Computed values

## wet-etch step in which HCl in water breaks the Ge-Se bond of the GeSe cluster model GeH₂(OH)-SeGeH₃, extra explicit H2O: 3, etchant: 1 mol/L, preassociated, mechanism: associative
LC-ωPBE-D3(BJ)/SMD//B3LYP-D4 results
remark: this method missed its lab check; no saddle was found, so a constrained structure stands in for it
Gibbs energy of the first transition state relative to the separated reactants (Ge-Cl forms, 25 °C): 46.6 kJ/mol

## the aqueous cleavage of the Ga-N bond of Ga(OH)2(H2O)-NHGa(OH)2(H2O) (a cluster model of GaN) by HF, 3 further explicit waters, etchant at 1 mol/L, a path on which the metal first binds the new group
LC-ωPBE-D3(BJ)/SMD//B3LYP-D4 results
remark: this method missed its lab check; includes the metal's uptake of water; the metal may hold too few waters; forms with a further bridge, which can be much lower, were left out
Gibbs energy of the first transition state relative to the separated reactants (Ga-F forms, 25 °C): 4.1 kJ/mol

## breaking of the germanium-germanium bond in Ge(OH)F₂-GeH₃ (a molecular model of germanium) by the HF₂⁻ ion in water, 3 additional explicit water molecules, 1 M etchant, associative mechanism
ωB97M-V/SMD//B3LYP-D4 results
remark: this method missed its lab check; no saddle was found, so a constrained structure stands in for it
Gibbs energy of the first transition state relative to the separated reactants (Ge-F forms, 25 °C): 27.1 kJ/mol

## aqueous-phase reaction of F⁻ with SiH(GeH₃)(OH)-H (SiGe cluster model) that breaks the Si-H bond, 3 additional explicit water molecules, 1 M etchant, associative mechanism
ωB97M-V/SMD//B3LYP-D4 results
remark: this method missed its lab check; no saddle was found, so a constrained structure stands in for it
Gibbs energy of the first transition state relative to the separated reactants (Si-F forms, 25 °C): 47.3 kJ/mol
Gibbs energy of the second transition state relative to the separated reactants (Si-H breaks, 25 °C): 82.1 kJ/mol

## the aqueous cleavage of the Ge-O bond of GeF3-OSi(OH)3 (a cluster model of a silicate of Ge) by HCl, 3 further explicit waters, etchant at 1 mol/L, its parts already together, associative path
ωB97M-V/C-PCM//B3LYP-D4 results
remark: this method missed its lab check; no saddle was found, so a constrained structure stands in for it
Gibbs energy of the first transition state relative to the separated reactants (Ge-Cl forms, 25 °C): 23.2 kJ/mol

## the aqueous cleavage of the Si-Si bond of SiH(OSiH3)(SiH3)-SiH3 (a cluster model of silicon's native oxide) by HF2⁻, 3 further explicit waters, etchant at 1 mol/L, associative path
PBE0-D3(BJ)/SMD//B3LYP-D4 results
remark: this method missed its lab check; no saddle was found, so a constrained structure stands in for it; in ωB97M-V/SMD it lies below a neighboring minimum, so is no barrier from that side
Gibbs energy of the first transition state relative to the separated reactants (Si-F forms, 25 °C): 40.2 kJ/mol

## the aqueous cleavage of the Si-N bond of SiF3-N(CH3)SiH3 (a cluster model of SiCN) by F⁻, 3 further explicit waters, etchant at 1 mol/L, associative path
DLPNO-CCSD(T)/CBS//B3LYP-D4 plus ωB97M-V/SMD solvation results
remark: this method missed its lab check; no saddle was found, so a constrained structure stands in for it; in ωB97M-V/SMD it lies below a neighboring minimum, so is no barrier from that side
Gibbs energy of the first transition state relative to the separated reactants (Si-F forms, 25 °C): 35.4 kJ/mol

## oxidation of the Si-H bond in the SiGe cluster model SiH(GeH₃)(OH)-H by aqueous peracetic acid, stepwise oxidative pathway, 1 M etchant, 3 added explicit waters
PBE0-D3(BJ)/SMD//B3LYP-D4 results
remark: this method missed its lab check; in ωB97M-V/SMD it lies below a neighboring minimum, so is no barrier from that side
Gibbs energy of the first transition state relative to the separated reactants (Si-O forms and 2 H transfers, 25 °C): 61.1 kJ/mol
Gibbs energy of the second transition state relative to the separated reactants (2 H transfers, 25 °C): 56.9 kJ/mol

## wet-etch step in which H₃PO₄ in water breaks the Si-O bond of the SiO₂ cluster model SiF₃-OSiH₃, 2 additional explicit water molecules, 1 M etchant, associative mechanism
ωB97M-V/SMD//B3LYP-D4 results
remark: this method missed its lab check; in ωB97M-V/SMD it lies below a neighboring minimum, so is no barrier from that side
Gibbs energy of the first transition state relative to the separated reactants (Si-O forms, 25 °C): 22.6 kJ/mol
Gibbs energy of the third transition state relative to the separated reactants (H transfer, 25 °C): 19.5 kJ/mol

## wet-etch step in which aqueous F⁻ breaks the Sn-O bond of the SnO₂ cluster model Sn(OH)₃-OSn(OH)₃, 3 additional explicit water molecules, 1 M etchant, pathway in which the metal first binds the incoming group
LC-ωPBE-D3(BJ)/SMD//B3LYP-D4 results
remark: this method missed its lab check; includes the metal's uptake of water; the metal may hold too few waters; forms with a further bridge, which can be much lower, were left out
Gibbs energy of the first transition state relative to the separated reactants (Sn-F forms and H transfer, 25 °C): -56.7 kJ/mol
Gibbs energy of the intermediate relative to the separated reactants (with the bond whole and a new group other than water on the metal, 25 °C): -112.2 kJ/mol
Gibbs energy of the second transition state relative to the separated reactants (Sn-O breaks, 25 °C): -64.8 kJ/mol

## the aqueous cleavage of the Si-Si bond of SiH(SiH3)2-SiH3 (a cluster model of silicon) by F⁻, 3 further explicit waters, etchant at 1 mol/L, associative path
LC-ωPBE-D3(BJ)/SMD//B3LYP-D4 results
remark: this method missed its lab check; no saddle was found, so a constrained structure stands in for it; in ωB97M-V/SMD it lies below a neighboring minimum, so is no barrier from that side
Gibbs energy of the first transition state relative to the separated reactants (Si-F forms, 25 °C): 69.6 kJ/mol
Gibbs energy of the second transition state relative to the separated reactants (Si-Si breaks, 25 °C): 126.9 kJ/mol

## NH₂O⁻ attack on Si(OSiH₃)(SiH₃)₂–H (molecular model of native silicon oxide) in water with rupture of the Si–H bond, 3 additional explicit water molecules, 1 M etchant, associative mechanism
LC-ωPBE-D3(BJ)/SMD//B3LYP-D4 results
remark: this method missed its lab check
Gibbs energy of the first transition state relative to the separated reactants (Si-O forms and H transfer, 25 °C): 14.4 kJ/mol
Gibbs energy of the intermediate relative to the separated reactants (adduct, 25 °C): -18.7 kJ/mol
Gibbs energy of the second transition state relative to the separated reactants (Si-H breaks and H transfer, 25 °C): 48.0 kJ/mol
Gibbs energy of the product complex relative to the separated reactants (25 °C): -70.2 kJ/mol

## aqueous Si-O bond cleavage by HF in the silylated oxide or low-k film cluster model Si(CH₂CH₂CF₃)(CH₃)₂-OSiH₃, 3 additional explicit water molecules, 1 M etchant, associative mechanism
r2SCAN-D4/SMD//B3LYP-D4 results
remark: this method missed its lab check; in ωB97M-V/SMD it lies below a neighboring minimum, so is no barrier from that side
Gibbs energy of the first transition state relative to the separated reactants (Si-F forms and 2 H transfers, 25 °C): 97.8 kJ/mol
Gibbs energy of the second transition state relative to the separated reactants (Si-O breaks and 2 H transfers, 25 °C): 96.6 kJ/mol

## Al–As bond oxidation in Al(OH)₂(H₂O)-AsH₂ (AlAs cluster model) by aqueous Br₂, stepwise oxidative pathway, 1 M etchant, 3 added explicit waters
ωB97M-V/SMD//B3LYP-D4 results
remark: this method missed its lab check; no saddle was found, so a constrained structure stands in for it; in ωB97M-V/SMD it lies below a neighboring minimum, so is no barrier from that side; includes the metal's uptake of water; the metal may hold too few waters
Gibbs energy of the first transition state relative to the separated reactants (As-Br forms and Br-Br breaks, 25 °C): 3.1 kJ/mol
Gibbs energy of the second transition state relative to the separated reactants (As-O forms, 25 °C): -208.6 kJ/mol

## solution-phase oxidation of the Si-Si linkage of SiH(OSiH₃)₂-SiH₃ (a molecular cluster representing silicon's native oxide) by H₂O₂ together with NH₃ in water, 3 extra explicit H2O, preassociated etchant at 1 mol/L, multistep oxidation
ωB97M-V/SMD//B3LYP-D4 results
remark: this method missed its lab check; no saddle was found, so a constrained structure stands in for it
Gibbs energy of the first transition state relative to the separated reactants (Si-O forms, 25 °C): 57.4 kJ/mol

## breaking of the Ga-O bond by H₃PO₄(aq) in gallium silicate modeled as the cluster Ga(OH)₂(H₂O)-OSi(OH)₃, 3 additional explicit water molecules, 1 M etchant, pathway in which the metal first binds the incoming group
ωB97M-V/C-PCM//B3LYP-D4 results
remark: this method missed its lab check; in ωB97M-V/SMD it lies below a neighboring minimum, so is no barrier from that side; includes the metal's uptake of water; the metal may hold too few waters; forms with a further bridge, which can be much lower, were left out
Gibbs energy of the first transition state relative to the separated reactants (Ga-O forms and H transfer, 25 °C): 4.6 kJ/mol
Gibbs energy of the third transition state relative to the separated reactants (H transfer, 25 °C): -36.6 kJ/mol

## aqueous oxidation of the Si-H bond of SiH2(NH2)-H (a cluster model of hydrogen-rich nitride or polysilazane) by peracetic acid, stepwise oxidative pathway, 1 M etchant, 3 added explicit waters
ωB97M-V/C-PCM//B3LYP-D4 results
remark: this method missed its lab check; no saddle was found, so a constrained structure stands in for it
Gibbs energy of the first transition state relative to the separated reactants (Si-O forms, 25 °C): 45.1 kJ/mol

## Ge–Si bond oxidation in Ge(SiH₃)(OH)F-SiH₃ (SiGe cluster model) by aqueous H₂O₂, stepwise oxidative pathway, 1 M etchant, 3 added explicit waters
PBE0-D3(BJ)/SMD//B3LYP-D4 results
remark: this method missed its lab check; no saddle was found, so a constrained structure stands in for it
Gibbs energy of the first transition state relative to the separated reactants (Si-O forms and 2 H transfers, 25 °C): 67.8 kJ/mol

## the aqueous cleavage of the Si-O bond of Si(C6H5)(OH)2-OSiH3 (a cluster model of a low-k film or a silane's monolayer) by H3PO4, 3 further explicit waters, etchant at 1 mol/L, associative path
ωB97M-V/SMD//B3LYP-D4 results
remark: this method missed its lab check; in ωB97M-V/SMD it lies below a neighboring minimum, so is no barrier from that side
Gibbs energy of the first transition state relative to the separated reactants (Si-O forms, 25 °C): 52.2 kJ/mol

## the aqueous oxidation of the Si-Si bond of SiF3-SiH2BH3⁻ (a cluster model of boron-doped silicon) by peracetic acid, 3 further explicit waters, etchant at 1 mol/L, multistep oxidation
r2SCAN-D4/SMD//B3LYP-D4 results
remark: this method missed its lab check; in ωB97M-V/SMD it lies below a neighboring minimum, so is no barrier from that side
Gibbs energy of the first transition state relative to the separated reactants (Si-O forms and H transfer, 25 °C): 34.8 kJ/mol

## the aqueous oxidation of the Si-Si bond of SiHF-Si on an edge of a ten-atom cage cut from silicon and capped with H, as on a (100) face (a cluster model of silicon) by H2O2 with F⁻, 3 further explicit waters, etchant at 1 mol/L, its parts already together, multistep oxidation
LC-ωPBE-D3(BJ)/SMD//B3LYP-D4 results
remark: this method missed its lab check; no saddle was found, so a constrained structure stands in for it
Gibbs energy of the first transition state relative to the separated reactants (Si-O forms, 25 °C): 35.4 kJ/mol

## Al–As bond oxidation in AlCl₂(H₂O)-AsH₂ (AlAs cluster model) by aqueous Br₂, stepwise oxidative pathway, 1 M etchant, 3 added explicit waters
PBE0-D3(BJ)/SMD//B3LYP-D4 results
remark: this method missed its lab check; no saddle was found, so a constrained structure stands in for it; includes the metal's uptake of water; the metal may hold too few waters
Gibbs energy of the first transition state relative to the separated reactants (As-Br forms and Br-Br breaks, 25 °C): -12.5 kJ/mol

## wet-etch step in which H₃PO₄ in water breaks the In-N bond of the InN cluster model In(OH)₂(H₂O)-NHIn(OH)₂(H₂O), 3 additional explicit water molecules, 1 M etchant, pathway in which the metal first binds the incoming group
ωB97M-V/SMD//B3LYP-D4 results
remark: this method missed its lab check; includes the metal's uptake of water; the metal may hold too few waters; forms with a further bridge, which can be much lower, were left out
Gibbs energy of the first transition state relative to the separated reactants (In-O forms, 25 °C): -72.8 kJ/mol
Gibbs energy of the intermediate relative to the separated reactants (with the bond whole and a new group other than water on the metal, 25 °C): -113.0 kJ/mol
Gibbs energy of the second transition state relative to the separated reactants (In-N breaks and H transfer, 25 °C): -36.4 kJ/mol
Gibbs energy of the product complex relative to the separated reactants (25 °C): -124.5 kJ/mol

## the aqueous cleavage of the Ge-Si bond of Ge(OH)F2-SiH3 (a cluster model of SiGe) by HF2⁻, 3 further explicit waters, etchant at 1 mol/L, associative path
PBE0-D3(BJ)/SMD//B3LYP-D4 results
remark: this method missed its lab check; no saddle was found, so a constrained structure stands in for it
Gibbs energy of the first transition state relative to the separated reactants (Ge-F forms, 25 °C): 27.4 kJ/mol

## F⁻-induced rupture of the Si–Si bond in the model SiGe cluster SiF₃-Si(SiH₃)₂GeH₃ in water, 3 additional explicit water molecules, 1 M etchant, associative mechanism
LC-ωPBE-D3(BJ)/SMD//B3LYP-D4 results
remark: this method missed its lab check; no saddle was found, so a constrained structure stands in for it
Gibbs energy of the first transition state relative to the separated reactants (Si-F forms, 25 °C): 33.0 kJ/mol

## the aqueous oxidation of the Si-Ge bond of Si(GeH3)(SiH3)(OH)-GeH3 (a cluster model of SiGe) by H2O2, 3 further explicit waters, etchant at 1 mol/L, multistep oxidation
ωB97M-V/C-PCM//B3LYP-D4 results
remark: this method missed its lab check; in ωB97M-V/SMD it lies below a neighboring minimum, so is no barrier from that side
Gibbs energy of the first transition state relative to the separated reactants (Si-O forms and H transfer, 25 °C): 74.2 kJ/mol

## NH₂O⁻-induced Si–Si cleavage of Si(SiH₃)₂F-SiH₃ in water (cluster model for Si), 3 additional explicit water molecules, 1 M etchant, associative mechanism
PBE0-D3(BJ)/SMD//B3LYP-D4 results
remark: this method missed its lab check; no saddle was found, so a constrained structure stands in for it
Gibbs energy of the first transition state relative to the separated reactants (Si-O forms, 25 °C): 32.9 kJ/mol

## Ga–P bond oxidation in GaCl₂(H₂O)-PH₂ (GaP cluster model) by aqueous H₂O₂, stepwise oxidative pathway, 1 M etchant, 3 added explicit waters
PBE0-D3(BJ)/SMD//B3LYP-D4 results
remark: this method missed its lab check; includes the metal's uptake of water; the metal may hold too few waters
Gibbs energy of the first transition state relative to the separated reactants (H transfer, 25 °C): 46.1 kJ/mol
Gibbs energy of the first intermediate relative to the separated reactants (with the bond whole and no new group other than water on the metal, 25 °C): 18.6 kJ/mol
Gibbs energy of the second transition state relative to the separated reactants (Ga-O forms and 3 H transfers, 25 °C): 60.6 kJ/mol
Gibbs energy of the second intermediate relative to the separated reactants (with the bond whole and a new group other than water on the metal, 25 °C): 20.6 kJ/mol
Gibbs energy of the third transition state relative to the separated reactants (P-O forms, Ga-P breaks, O-O breaks and H transfer, 25 °C): 81.9 kJ/mol